Simulation summary

PBE predicts that NaW7 (space group P-4m2) (-3% biaxial strain in the (110) plane) has a volume of 16 Å³ per atom.